Simulation summary

Task: estimate the PBEsol on HSE06 geometries result for a Cu interstitial defect in α-Al$_2$O$_3$ (charge +3, spin 1, about S6 symmetry, nucleus: Al with 6 O at 1.80 to 2.11 Å, 2.85 Å from the atom with the most spin, mean of 6 alike).
Answer: ²⁷Al quadrupolar coupling constant -2.89 MHz and N↑ − N↓ in the atom's Voronoi cell -0.001 electrons

Task: estimate the DD-PBE0 on HSE06 geometries result for C at the Al position in AlN (charge +2, spin 1/2, about Cs symmetry, nucleus: Al with 4 N at 1.89 to 1.90 Å, 4.61 Å from the atom with the most spin, mean of 2 alike).
Answer: ²⁷Al quadrupolar coupling constant 1.65 MHz and N↑ − N↓ in the atom's Voronoi cell 0.004 electrons

Q: What does DD-PBE0 on HSE06 geometries give for the Al–vacancy pair in Si (charge -1, spin 1, about D3d symmetry, nucleus: Al with 6 Si at 2.74 to 2.76 Å, part of the defect, 2.74 Å from the atom with the most spin) (remark: the ground state is unsure)?
A: The ²⁷Al quadrupolar coupling constant is 1.92 MHz and the N↑ − N↓ in the atom's Voronoi cell is 0.044 electrons.

Task: estimate the HSE result for Al at the Hf position next to F at the O position in monoclinic HfO$_2$ (charge +1, spin 1/2, on the O site with 3 Hf at a mean 2.08 Å, about C1 symmetry, nucleus: Al with 5 O at 1.84 to 2.00 Å, part of the defect, 2.91 Å from the atom with the most spin) (remark: a lower, rearranged state exists).
Answer: ²⁷Al quadrupolar coupling constant 10.1 MHz, asymmetry parameter η 0.10, N↑ − N↓ in the atom's Voronoi cell -0.004 electrons, s-orbital spin population in the atom's PAW sphere -0.001 electrons, integrated p spin density inside the atomic PAW sphere -0.001 electrons and d-orbital spin population in the atom's PAW sphere -0.001 electrons